Crystal, System, Functional, Remark, Energy relative to AbBcA BaAcB stacking [meV per unit cell], Vertical distance between the nearest atomic planes of adjacent layers [Å], Electrostatic potential step Δφ across the slab (vacuum above minus below) [mV]
bilayer of α-In2Se3-type Ga2S3 (fourfold side down) midway between AbBcA BaAcB and AbBcA CbBaC stacking, "site order: bottom to top, uppercase = anion", r2SCAN+rVV10, not checked against measurements, 15.56, 3.286, -3153.0